DFT results

Formula & Space group & Theory & Remark & D(E) averaged from about 0.4 eV below to about 0.4 eV above E$_F$ [states/eV per atom] & Spin polarization near E$_F$ [%] & Maximum spin magnetic moment on a single atom [μ_B] \\
\hline
DyTl & Pm-3m & DFT-PBEsol & doubtful: the cells may be in different spin or electronic states, so their differences needn't come from the stated change & 3.282 & -79.71 & 4.620 \\